crystal & space group & system & theory & result \\
\hline
LiSrN & P4$_{2}$/mmc & (100)-oriented surface, terminated by a half layer of Li$_{2}$N over Sr$_{2}$N & DFT-r2SCAN & outward displacement of the outermost N atoms relative to the slab centre -0.49 angstrom \\
InAsSe$_{3}$ & Cmc2$_{1}$ & (150)-oriented surface, terminated by Se over AsSe & r²SCAN+rVV10 & outward displacement of the outermost Se atoms relative to the slab centre -0.08 angstrom \\
FeSbO$_{4}$ & Cmmm & (111)-oriented surface, terminated by 2 O over FeSb & r²SCAN+U & outward displacement of the outermost O atoms relative to the slab centre 0.00 angstrom \\
ZrV2O7 & Pa-3 & (100) surface, ending in O over V & DFT-r2SCAN & outward displacement of the outermost O atoms relative to the slab centre -0.14 angstrom \\
ScRuGe & P-62m & (10-10) surface, ending in Sc over Ge & DFT-r2SCAN & outward displacement of the outermost Sc atoms relative to the slab centre -0.15 angstrom \\
Cu2Si & Immm & (001) surface, ending in Cu over Si & DFT-r2SCAN & outward displacement of the outermost Cu atoms relative to the slab centre -0.28 angstrom \\
Ca$_{2}$MgNi$_{2}$ & Immm & (001)-oriented surface, terminated by Ca over MgNi$_{2}$ & DFT-r2SCAN & outward displacement of the outermost Ca atoms relative to the slab centre -0.12 angstrom \\
MnInO3 & P63cm & (11-20) surface, ending in Mn3O5 over O & r²SCAN+U & outward displacement of the outermost O atoms relative to the slab centre -0.08 angstrom; outward displacement of the outermost Mn atoms relative to the slab centre -0.25 angstrom \\